First-principles data

Task: estimate the DFT-PBEsol result for the Se(P) defect in Ni8In2P [P4/mmm] (site fraction 1/4).
Answer: substitutional energy 1.65 eV

Q: What does MACE-MPA-0 (machine-learned potential) give for the Zn(Sn) defect (site 1 of 2) in Mn2FeSn3 [Cmmm] (site fraction 1/18)?
A: The substitutional energy is 0.84 eV.

Q: What does hybrid DFT (HSE06) give for Ti substituting for Zr (site 1 of 2) in Zr3N2 [C2/m] (1 in 21)?
A: The substitutional energy is 0.63 eV.

Q: What does MACE-MPA-0 (machine-learned potential) give for the Sb(Se) defect (site 1 of 2) in MgZn5Se4Te2 [P31m] (site fraction 1/12)?
A: The substitutional energy is 2.07 eV.

Q: What does BLYP give for the Sb(Co) defect in VCo3 [Pm-3m] (site fraction 1/24) (remark: doubtful: it includes the strain energy of another functional's geometry)?
A: The substitutional energy is 1.33 eV.

Task: estimate the r²SCAN+rVV10 result for the Ni(Pd) defect in LaPd2F8 [C2/m] (site fraction 1/6) (remark: doubtful: the cells may be in different spin or electronic states, so their differences needn't come from the stated change).
Answer: substitutional energy -1.94 eV

Task: estimate the DFT-PBEsol result for the I(Te) defect in MgPd5Te [P4/mmm] (site fraction 1/4).
Answer: substitutional energy 1.22 eV

Q: What does DFT (r2SCAN) give for the Al(Ga) defect in Sc3Rh4Ga [R-3m] (site fraction 1/4)?
A: The substitutional energy is -0.49 eV.